As-vacancy defect near the interface of pseudomorphically strained Al₀.₂₅Ga₀.₇₅As on GaAs(001), distance into Al₀.₂₅Ga₀.₇₅As from interface 1: 5.0 Å, first coordination shell of 1 Al and 3 Ga
functional: HSE06
remark: one site in one model; one charge is only metastable; this method missed its lab check
transition level above valence band of Al0.25Ga0.75As (+2/+1): -0.20 eV
transition level below conduction band of Al0.25Ga0.75As (+2/+1): 1.77 eV